Calculated properties

Ti-substituted HfO2 with the tetragonal P42/nmc structure and an Ti cation fraction of 6.25%, -2% biaxial strain relative to the polar phase's (111) plane, lowest-energy orientation for this phase, one Hf30Ti2O64 SQS cell
functional: r²SCAN+rVV10
remark: the tetragonal cell is distorted, and is tetragonal only on average
crystallographic density: 9.963 g/cm^3
effective polar phonon frequency ω_eff: 286 cm^-1

wurtzite ZnO with 25% Mg on the cation sublattice, the Mg atoms filling neighboring basal planes in turn, no external stress, supercell composition Zn36Mg12O48
functional: r²SCAN+rVV10
crystallographic density: 5.040 g/cm^3
effective polar phonon wavenumber perpendicular to c: 427 cm^-1
effective IR-active phonon frequency for E ∥ c: 409 cm^-1

polar orthorhombic (Pca21) ZrO2 with Y on 6.25% of the cation sites, Ti on 3.12% of the cation sites and compensating vacancies on 1.56% of the O sites, stress-free, one quasi-random Zr29Y2TiO63 cell
functional: r²SCAN+rVV10
crystallographic density: 5.895 g/cm^3
effective polar phonon frequency ω_eff: 290 cm^-1

polar Pca2₁ phase of Hf0.5Zr0.5O2 with 3.12 cat.% Mg and compensating vacancies on 1.56% of O sites, (111)-oriented film at +2% biaxial strain, single Zr16Hf15MgO63 special quasirandom structure
functional: r²SCAN+rVV10
crystallographic density: 7.825 g/cm^3
effective polar phonon frequency ω_eff: 282 cm^-1

wurtzite AlN alloyed with Zn and Si at 16.7% and 16.7% of the cation sites, respectively, (0001)-oriented film at +3% biaxial strain, single Al32Zn8Si8N48 special quasirandom structure
functional: r²SCAN+rVV10
crystallographic density: 3.648 g/cm^3
effective polar phonon wavenumber perpendicular to c: 579 cm^-1
effective IR-active phonon frequency for E ∥ c: 569 cm^-1

solid rhodium 2,4-pentanedionate (Rh(C5H7O2)3), hypothetical molecular crystal built by substitution into the Cr analogue's structure, P21/c, 4 f.u. per primitive cell
functional: rev-vdW-DF2
dens.: 1.663 g/cm^3
unique-axis lattice constant: 7.379 Å
Γ-point frequency of the lowest optical branch: 14 cm^-1

wurtzite GaN with Ca on 4.17% of the cation sites and Nb on 2.08% of the cation sites, stress-free, one quasi-random Ga45Ca2NbN48 cell
functional: r²SCAN+rVV10
crystallographic density: 5.945 g/cm^3
effective polar phonon wavenumber perpendicular to c: 540 cm^-1
effective IR-active phonon frequency for E ∥ c: 513 cm^-1

solid Cu4(C6H15SSi)4 (C6H15SSi has SMILES CC(C)(C)[Si](C)(C)[S-]), molecular crystal, space group P-1, 2 formula units per primitive cell
functional: rev-vdW-DF2
dens.: 1.438 g/cm^3

P21/c monoclinic phase of HfO2 with Nd dopants at 6.25% of cation sites and charge-neutralizing O vacancies at 1.56% of sites, +2% biaxial strain relative to the polar phase's (111) plane, lowest-energy orientation for this phase, one Hf30Nd2O63 SQS cell
functional: r²SCAN+rVV10
crystallographic density: 10.237 g/cm^3
effective polar phonon frequency ω_eff: 328 cm^-1

charge-compensated Gd-doped tetragonal Hf0.5Zr0.5O2 (P42/nmc) with Gd on 12.5% of cation sites and vacancies on 3.12% of O sites, -2% biaxial strain relative to the polar phase's (111) plane, lowest-energy orientation for this phase, one Hf14Zr14Gd4O62 SQS cell
functional: r²SCAN+rVV10
remark: the tetragonal cell is distorted, and is tetragonal only on average; nearer to cubic than to tetragonal
crystallographic density: 8.361 g/cm^3
effective polar phonon frequency ω_eff: 268 cm^-1

solid Ni(C12H28NP2Te)2 (C12H28NP2Te has SMILES CC(C)P(N=P([Te-])(C(C)C)C(C)C)C(C)C), molecular crystal, space group P-1, 1 formula unit per primitive cell
functional: rev-vdW-DF2
dens.: 1.660 g/cm^3
Γ-point frequency of the lowest optical branch: 30 cm^-1

polar orthorhombic (Pca21) ZrO2 with Sc on 6.25% of the cation sites and V on 6.25% of the cation sites, stress-free, one quasi-random Zr28Sc2V2O64 cell
functional: r²SCAN+rVV10
crystallographic density: 5.777 g/cm^3
effective polar phonon frequency ω_eff: 269 cm^-1